Computed values

At the DD-RSH-CAM level, substitutional Cl in diamond cubic silicon (Fd-3m) shows a closest chlorine–silicon distance, charge state 0 of 2.33 angstrom and an off-center displacement of Cl (charge state 0) of 0.58 angstrom.